r2SCAN+rVV10 predicts that SiH2Cl2 on clean amorphous InGaZnO4 (coverage 0.86 per nm², intact) (remark: not checked against measurements; one small patch, and a learned potential made the glass; at best metastable, as a reacted form is lower in r2SCAN+rVV10) has an adsorption energy (negative if bound) of -0.98 eV.
r2SCAN+rVV10 predicts that the PH3/monoclinic HfO2(001) adsorption system, bare surface (coverage 0.95 per nm², intact) (remark: not checked against measurements; the surface is metastable, as it has a lower form) has an adsorption energy (negative if bound) of -0.96 eV.
r2SCAN+rVV10 gives one Zn atom on free-standing monolayer GaS with one S vacancy in the upper face (remark: not checked against measurements; a trap on the path costs more to leave) a barrier to pass through the sheet from where it lands (from above) of 1.42 eV and a barrier to pass through the sheet from where it lands (from below) of 1.28 eV.
r2SCAN+rVV10 gives the reaction WF5* → WF4* + F* (further dissociation; following WF6 → WF5* + F*; the grafted W is bonded to three Ir of the surface) on clean iridium (111) surface (1.02 nm² cell) a zero-point correction to the activation barrier (from the start of the path) of 0.00 eV and a zero-point correction to the reaction energy of 0.01 eV.
PBEsol ΔSCF on HSE06 geometries gives a Si atom (bonded to 4 O at 1.58 to 1.81 Å; 2.8 Å from the defect's centre; 0.4 Å into the amorphous SiO2 from the interface) at an O vacancy (charge +2; 1.7 Å into the amorphous SiO2 from the interface) in a stack of amorphous Al2O3 on amorphous SiO2 (remark: atoms' shifts narrowly missed their lab check; one small model of the interface; atoms move off their sites; not converged with the cell's size; the frozen core made Si's shifts 12% too large in test molecules) a core-level Si 2p binding-energy shift (relative to the same atom without the defect) of 1.40 eV, an initial-state part of the Si 2p shift (relative to the same atom without the defect) of 1.45 eV and a final-state (screening) part of the Si 2p shift (relative to the same atom without the defect) of -0.05 eV.
DFT-r2SCAN predicts that an In atom (bonded to 5 O and 1 H; to 6 O without the defect; 2.25 Å from the defect) at an O vacancy holding two H (charge +2; as one H on metal and a hydroxyl; the missing O was bonded to 3 In; nearest metals In at 1.8 Å, In at 2.2 Å, In at 2.3 Å, In at 3.7 Å and In at 3.7 Å) in a-InGaO (In:Ga = 3:1) (remark: such values missed their lab check, which had only other elements; a learned potential made the glass; the sign means little, as η is near 1) has a quadrupole coupling C_Q of ¹¹⁵In of -141 MHz and a field-gradient asymmetry η of 0.91.
ωB97M-V//ωB97X-D3(BJ) predicts that the gas-phase dissociation Hf(NH2)(NMe2)3⁺ → Hf(NH2)(NMe2)2⁺ + NMe2 (remark: not checked against measurements) has a dissociation energy at 0 K of 2.51 eV.
PBEsol ΔSCF on r2SCAN+rVV10 geometries gives a surface Ru atom (bonded to H and 9 Ru, and to Si of the adsorbate; 0.1 Å above the adsorbate-free surface's top heavy atom; one of 6 alike) beside reacted trisilylamine (split into H6NSi3 (on Ru) and 3 × H (on Ru)) on pristine ruthenium (0001) substrate (coverage 0.99 per nm²) (remark: its lab check passed, but had no case like this; other products may be lower) a core-level Ru 3d5/2 binding energy (from the Fermi level, calibrated to one measured line) of 279.65 eV and a core-level Ru 3d5/2 binding-energy shift (relative to the substrate's own line) of -0.35 eV.
LAK on r2SCAN geometries predicts that an H atom (neighbours Zn at 1.63 Å (which has 3 O), Zn at 1.67 Å (3 O); nearest O at 2.76 and 2.80 Å) at an O vacancy holding one H (charge +1; as H on metal; the missing O was bonded to 4 Zn; nearest metals Zn at 1.7 Å, Zn at 2.1 Å, Zn at 2.7 Å, Zn at 2.7 Å and Ga at 3.2 Å) in amorphous Ga-Zn oxide (Ga:Zn = 1:5) (remark: such values missed their lab check, which had only other elements; a learned potential made the glass) has a quadrupole coupling C_Q of ²H of 0.052 MHz and a field-gradient asymmetry η of 0.83.
DFT-r2SCAN gives missing O atom near the interface of amorphous Al2O3 with amorphous InGa3Zn2O8 (2.6 Å into the amorphous InGa3Zn2O8 from interface 1) (remark: one site in one model; one charge is only metastable; the glass itself may hold the carrier; includes a wider rearrangement of the stack; a lower structure may be missing; the same calculation in HSE06 missed its lab check) a transition level above valence band of amorphous InGa3Zn2O8 (+2/+1) of 2.27 eV and a transition level above valence band of amorphous InGa3Zn2O8 (+2/0) of 1.74 eV.
optB88-vdW//rev-vdW-DF2 gives [Mo(cyclo-CCHCHCHCHCH)(C6H6)] adsorbed on the (321) surface of molybdenum (remark: the same calculation in rev-vdW-DF2 missed its lab check) a formation energy (against Mo(s), CH4(g) and H2(g)) of 9.16 eV.
RPBE gives MnP-type PdSi (Pnma) (remark: not checked against measurements) a ballistic conductance per area (across the (001) plane) of 0.448 ×10¹⁵ S/m², a ballistic conductance per area (across the (100) plane) of 0.596 ×10¹⁵ S/m², a ballistic conductance per area (across the (010) plane) of 0.493 ×10¹⁵ S/m², a ballistic conductance per area (across the (110) plane) of 0.540 ×10¹⁵ S/m², a ballistic conductance per area (across the (101) plane) of 0.565 ×10¹⁵ S/m² and a ballistic conductance per area (across the (011) plane) of 0.496 ×10¹⁵ S/m².
r2SCAN+rVV10 gives single Pb adatom on a free-standing pristine 1H-WS2 monolayer (remark: this method missed its lab check) a binding energy (at its deepest site, against the free atom, positive if bound) of 0.95 eV, an energy relative to the free atom (at the transition state for passing through) of 7.35 eV, an energy relative to bulk Pb (at its deepest site) of 2.15 eV and an energy relative to bulk Pb (at the transition state for passing through) of 10.45 eV.
scalar-relativistic r2SCAN gives an isolated pair of neutral Rb and Ta atoms (lowest electronic state found, relative to the separate atoms) (remark: not checked against measurements; lacks spin-orbit coupling, which matters here) an interaction energy (1.8 Å apart) of 8.651 eV, an interaction energy (2 Å apart) of 3.849 eV, an interaction energy (2.2 Å apart) of 1.682 eV, an interaction energy (2.4 Å apart) of 0.486 eV, an interaction energy (2.6 Å apart) of -0.198 eV and an interaction energy (2.8 Å apart) of -0.577 eV.
PBE0-D3(BJ)//ωB97X-D3(BJ) gives Cl atom elimination from Te(CF3)Cl upon gas-phase electron capture to leave the Te(CF3)⁻ anion (remark: not checked against measurements) a thermochemical threshold energy at 0 K of 0.04 eV.
rev-vdW-DF2 gives the surface reaction WOBr2_ads → WOBr_ads + Br_ads on single-crystal W(110) (remark: this method puts whole depositions too far uphill) a reaction energy (each species adsorbed separately) of -1.02 eV.